First-principles data

Compound, Symmetry, Functional, Computed band gap [eV]
AlInPSb, "Pmm2, orthorhombic", LMBJ, 0.8